CoPd$_{2}$Pt (No. 10)
functional: EAM (force field)
lowest optical phonon at the zone centre (negative if imaginary): 76.84 cm⁻¹

NbAl (No. 65)
functional: PBE
bulk modulus: 146 GPa

HfTi$_{5}$N$_{6}$ (No. 187)
functional: PET-MAD-S 1.6 (machine-learned potential)
lowest optical phonon at the zone centre (negative if imaginary): 86.22 cm⁻¹

SbVSe$_{4}$ (No. 187), -0.5% [11-20] uniaxial strain
functional: PBE+D3(BJ)
density of states within about 0.2 eV of the Fermi level: 0.430 states/eV per atom
spin polarisation near the Fermi level: -24.45 %
largest spin moment on one atom: 0.962 μB
energy relative to the unstrained cell: 0.169 meV/atom
uniaxial stress, positive in tension: -0.489 GPa

hafnium germanate (HfGeO$_{4}$) (No. 65), (010)-plane biaxial strain: -0.8%
functional: r²SCAN
theoretical band gap: 2.34 eV

Sc$_{2}$S$_{2}$Se (No. 164)
functional: RPBE
electron effective mass: 1.28 electron masses

MoSiC$_{2}$ (No. 156), +1.5% biaxial strain in (0001), no Poisson relaxation
functional: r²SCAN
density of states within about 0.2 eV of the Fermi level: 0.439 states/eV per atom
energy relative to the unstrained cell: 7.840 meV/atom
mean in-plane stress, positive in tension: 7.132 GPa

MgZn$_{3}$O$_{4}$ (No. 156)
functional: LDA
electron effective mass: 0.19 electron masses

Ga3P2As (I-4m2), on the lattice of In3P2As
functional: PBE
elastic constant C44: 31.94 GPa
Poisson's ratio (Hill average): -0.043
longitudinal speed of sound in a polycrystal: 4.088 km/s
transverse speed of sound in a polycrystal: 2.950 km/s
elastic Debye temperature: 314.6 K

ReSeTe (No. 160)
functional: PBEsol
remark: doubtful: it includes the strain energy of another functional's geometry
formation energy: 0.18 eV per atom

GaAlNAs (No. 156)
functional: PBE
lattice constant a: 3.609 Å
lattice constant c: 18.01 Å
density: 4.553 g/cm³
mean distance to the nearest neighbour: 2.102 Å

ferrous sulfide (FeS) (No. 186)
functional: PBEsol
remark: doubtful: it includes the strain energy of another functional's geometry
energy relative to the P63/mmc structure: 195.7 meV/atom

SiGe (No. 8)
functional: Tersoff (force field)
bulk modulus: 86 GPa

MnZnSe$_{2}$ (No. 156), (11-20)-plane biaxial strain: -2.4%
functional: AM05
magnetic moment: 1.25 μB per atom

In3GaAs2Sb2 (Cm)
functional: r²SCAN
volume: 30.2 Å³ per atom

Ga2AsBr (R3m), +1% biaxial strain in the (0001) plane, other dimensions held
functional: rev-vdW-DF2
energy relative to the unstrained cell: 1.178 meV/atom
mean in-plane stress, positive in tension: 0.803 GPa